When LiZn2F5 (lithium zinc fluoride) (No. 63) is calculated with HSE06, the calculated E_g^dir is 6.92 eV and the calculated band gap in the presence of spin-orbit coupling is 6.59 eV.

When Rb2NiRh3F12 (rubidium nickel rhodium fluoride) (No. 166) is calculated with r²SCAN+U, the on-site magnetic moment m_Ni is 1.74 μ_B and the on-site magnetic moment m_Rh is -0.24 μ_B.

When K4Pa3TaN8 (potassium protactinium tantalum nitride) (No. 166) is calculated with r²SCAN, the calculated band gap in the presence of spin-orbit coupling is 1.37 eV.

We ran HSE06 on NaLiPuCl6 (sodium lithium plutonium chloride) (No. 163) and found that its calculated bandgap is 2.73 eV.